Calculated properties

- [Mn(C2H3N3)2(H2O)4]²⁺ in aqueous solution, octahedral, sextet, ligand bound by 2 ring N, protonated at ring N ×2; ligand, in any protonation state: 1,2,4-triazole: B3LYP-D4/C-PCM with no outer waters maximum harmonic frequency ω_max 3835 cm-1
- neutral complex [Ba(C6H4O2)(H2O)6] in water, distorted dodecahedral, singlet, ligand bound by 2 phenolic O; ligand, in any protonation state: catecholate: B3LYP-D4/C-PCM with no outer waters maximum harmonic frequency ω_max 3846 cm-1
- aqueous [Zr(C3H3O4)(OH)(H2O)4]²⁺, pentagonal bipyramidal, singlet, ligand bound by 2 carboxyl O, protonated at carboxyl O; ligand, in any protonation state: malonate: B3LYP-D4/C-PCM with no outer waters maximum harmonic frequency ω_max 3864 cm-1
- neutral complex [As(C2H3O2)2(OH)] in water, trigonal pyramidal, singlet, ligand bound by 2 carboxyl O; ligand, in any protonation state: acetate: B3LYP-D4/C-PCM with no outer waters maximum harmonic frequency ω_max 3746 cm-1
- [Pd(C3H4N2)2(H2O)2]²⁺ in aqueous solution, square planar, singlet, ligand bound by 2 ring N, protonated at ring N ×2; ligand, in any protonation state: imidazole: B3LYP-D4/C-PCM with no outer waters maximum harmonic frequency ω_max 3787 cm-1
- aqueous [Ag(C5H7O2)(OH)]⁻, linear, singlet, ligand bound by 1 C; ligand, in any protonation state: acetylacetonate: B3LYP-D4/C-PCM with no outer waters maximum harmonic frequency ω_max 3800 cm-1
- aqueous-phase [La(H3SiO4)(OH)(H2O)6]+, square antiprismatic, singlet, ligand bound by 1 O, protonated at O ×3; ligand, in any protonation state: silicate: B3LYP-D4/C-PCM with no outer waters maximum harmonic frequency ω_max 3841 cm-1
- Y(C2H4O7P2)(H2O)4⁻ (aq), capped trigonal prismatic, singlet, ligand bound by 3 phosphoryl O, protonated at alcohol O; ligand, in any protonation state: 1-hydroxyethane-1,1-diphosphonate: B3LYP-D4/C-PCM with no outer waters maximum harmonic frequency ω_max 3836 cm-1
- aqueous-phase [GaI2(H2O)4]+, octahedral, singlet: B3LYP-D4/C-PCM with no outer waters maximum harmonic frequency ω_max 3782 cm-1
- [Zr(C3H4O3)(H2O)6]²⁺ in aqueous solution, square antiprismatic, singlet, ligand bound by 1 alcohol O and 1 carboxyl O; ligand, in any protonation state: L-lactate: B3LYP-D4/C-PCM with no outer waters maximum harmonic frequency ω_max 3819 cm-1
- aqueous [Cu(C7H6N2)(H2O)5]²⁺, octahedral, doublet, ligand bound by 1 ring N, protonated at ring N; ligand, in any protonation state: benzimidazole: B3LYP-D4/C-PCM with no outer waters maximum harmonic frequency ω_max 3843 cm-1
- aqueous-phase [Hg(C2H8N2)(OH)(H2O)]+, distorted seesaw, singlet, ligand bound by 2 amine N; ligand, in any protonation state: ethylenediamine: B3LYP-D4/C-PCM with no outer waters maximum harmonic frequency ω_max 3846 cm-1